Calculated properties

We ran r²SCAN on Ni3Rh3Pt2 (No. 47) and found that its net moment is 0.74 μB per atom. We ran r²SCAN+U on CoTiO3 (No. 148) and found that its net moment is 0.00 μB per atom. We ran r²SCAN on La9InSn2 (No. 123) and found that its net moment is 0.18 μB per atom. When Fe13Ir3 (No. 38) is calculated with r²SCAN, the net moment is 2.39 μB per atom. We ran r²SCAN+rVV10 on Tl2SrInI6 (No. 146) and found that its net moment is 0.00 μB per atom. We ran r²SCAN+U on K2TlMoF6 (P21/c) and found that its net moment is 0.30 μB per atom. When Rh2Cu (C2/m) is calculated with r²SCAN, the net moment is 0.30 μB per atom. We ran r²SCAN+rVV10 on C14H26CoO6 (No. 2) and found that its net moment is 0.06 μB per atom.